{"compound": "TiSnBi", "space_group": "Fddd", "method": "r2SCAN", "plasma frequency [eV]": 3.14, "rms Fermi velocity [×10⁵ m/s]": 4.36, "resistivity times mean free path [×10⁻¹⁶ Ω m²]": 23.7, "lowest plasma frequency [eV]": 2.72, "highest plasma frequency [eV]": 3.35, "resistivity times mean free path along best axis [×10⁻¹⁶ Ω m²]": 20.7}
{"compound": "NpOAt", "space_group": "P4/nmm", "method": "HSE06", "calculated band gap [eV]": 2.7}
{"compound": "CaLa2Ni intermetallic", "space_group": "Cmcm", "method": "r2SCAN", "resistivity times mean free path along worst axis [×10⁻¹⁶ Ω m²]": 36.6}
{"compound": "C8H12N6O6", "space_group": "P21/c", "method": "r2SCAN+rVV10 shifted to the HSE06 gap", "calculated onset above band gap [eV]": 0.00, "onset of direct absorption at 10 per μm [eV]": 1.52, "direct absorption at 589 nm [per μm]": 36, "efficiency of an ideal solar cell 0.5 μm thick by direct absorption [%]": 31.3}
{"compound": "CaMg3In2 intermetallic", "space_group": "C2/m", "method": "r2SCAN", "calculated band gap [eV]": 0.0}
{"compound": "ordered Sn0.75Ge0.25Se", "space_group": "Pmn21", "method": "r2SCAN+rVV10", "electrons per atom (filled shells, Se 4p)": 4.4, "band centre from the valence band top (filled shells, Se 4p) [eV]": -3.58}
{"compound": "Na2PdH2F8", "space_group": "C2/m", "method": "HSE06", "calculated least direct gap [eV]": 4.35, "calculated band gap with spin-orbit coupling [eV]": 4.32}
{"compound": "C27H33N3O5", "space_group": "P1", "method": "HSE06", "calculated least direct gap [eV]": 3.83, "calculated band gap with spin-orbit coupling [eV]": 3.83}